First-principles data

When orthorhombic Au<sub>5</sub>Ag [Cmmm] is calculated with r2SCAN, the L* (CIELAB colour) is 86, the a* is 15, the CIELAB yellow-blue coordinate b* is 27 and the CIELAB chroma is 31.
When orthorhombic Ga<sub>2</sub>Ba<sub>5</sub>N<sub>4</sub> [Cmce] is calculated with r2SCAN+rVV10 (remark: metallic, and in good metals electrons carry most of the heat), the ratio of bulk modulus to shear modulus is 2.27, the longitudinal sound velocity is 3.56 km s⁻¹, the shear sound velocity is 1.88 km s⁻¹, the average sound velocity is 2.10 km s⁻¹, the Debye temperature θ<sub>D</sub> is 215 K and the glass limit of κ<sub>lat</sub> is 0.48 W/(m K).